Calculated properties

a Si dangling bond (backed by three O) near the interface of SiO2 on Si(110), 4.3 Å into the amorphous SiO2 from interface 2, total charge 0, reaction: Si• + H2O → Si-OH + H / DFT (r2SCAN) (remark: one path at one site in one model; an end point may not be fully relaxed; the path dips below its end; not checked against measurements) / EFS relative to neutral DB + H2O(g) -0.59 eV
amorphous InGaZnO_x (In/Ga/Zn molar ratio 1/2/1), O atom (bonded to 1 In, 1 Ga and 1 Zn at 1.83 to 2.14 Å), defect-free, melt-quenched sample 5 / LAK on r2SCAN geometries (remark: such values missed their lab check; a learned potential made the glass) / ¹⁷O quadrupole coupling C_Q (eQV_zz/h) 2.65 MHz
monolayer Ga2Se2Te in the α-In2Se3 structure with atomic sequence Se–Ga–Se–Ga–Te from bottom to top, AbCaB structure with sixfold metals and centred central anion on the polar form's lattice, measured from the polar form whose fourfold metal lies below / DFT (PBEsol) (remark: not checked against measurements; rough, as the gap is nearly or fully closed; the gap closes away from the polar form, so it's sensitive to the k-mesh) / energy relative to the polar form 366.14 meV per 5-atom cell
2H-molybdenum disulphide (P63/mmc, hexagonal), N-Ta pair (NS–TaMo), 2H polytype, at the measured lattice, charge 0, atom: Ta with 1 N at 2.02 Å and 5 S at 2.45 to 2.49 Å, part of the defect / HSE06 ΔSCF on r2SCAN geometries (remark: such values missed their lab check, which had only other elements; the frozen core may make Ta's shifts 10 to 20% too large) / Ta 4f binding energy minus that of tantalum substituting for molybdenum in charge state -1 0.48 eV
bare, unpassivated (001) surface of the monoclinic polymorph of HfO2, surface Hf atom (bonded to 4 O, and to Cl of the adsorbate; 0.8 Å below the adsorbate-free surface's top heavy atom) beside intact adsorbed AlMe2Cl, adsorbed at an areal density of 0.95/nm² / HSE06 ΔSCF on r2SCAN+rVV10 geometries (remark: its lab check passed, but had no case like this; the surface is metastable, as it has a lower form; a bond of the surface opens; less sure for a transition metal in a compound) / ΔEB(Hf 4f7/2) relative to the substrate line 0.04 eV
amorphous Al2O3 on amorphous InGaZnO4, Al atom (bonded to 4 O at 1.71 to 1.78 Å; 4.9 Å from the defect's centre; 0.9 Å into the amorphous Al2O3 from the interface) at an O vacancy with added H (charge +3; 2.1 Å into the amorphous InGaZnO4 from the interface) in a stack / HSE06 ΔSCF (remark: atoms' shifts narrowly missed their lab check; one small model of the interface; includes a wider rearrangement of the stack; an unsure alignment; atoms move off their sites; the passivant doesn't stay bonded at the defect; the frozen core made Al's shifts 12% off in test molecules) / Al 2p core-level shift relative to the same atom in the defect-free structure 0.43 eV
Si(111), with one CH3 on each top Si atom, O atom (bonded to 2 Si of the surface; one of 2 alike) of reacted RuO4 (split into HORu (with H from the slab, on C) and 3 × O (on Si)), coverage 0.87 per nm² / PBEsol ΔSCF on r2SCAN+rVV10 geometries (remark: not checked against measurements; other products may be lower) / O 1s binding energy minus that of O bonded to Ru in gaseous RuO4 -4.41 eV
hydroxylated anatase TiO2(001) surface (4.7 terminal OH/nm²), adsorbed product of the step OH* + EtOH → OEt* + H2O, adsorbed at an areal density of 0.78/nm² / r2SCAN on r2SCAN+rVV10 geometries (remark: the real surface's full reconstruction is left out; the product may have lower forms) / ΔE_vac relative to the adsorbate-free surface -0.22 eV